compound, method, remark, energy relative to the rock-salt phase [meV per atom]
B3 SrTe, DFT-LDA, doubtful: it includes the strain energy of another functional's geometry, 370.6